formula  space group  case  functional  result
lanthanum iron silicide LaFeSi  P4/nmm  at 5 GPa  r²SCAN  density of electronic states g(E) within roughly 0.2 eV on either side of the Fermi level 0.847 states/eV per atom
SnMoTeO8  P3m1  -  PBE  computed band gap 1.54 eV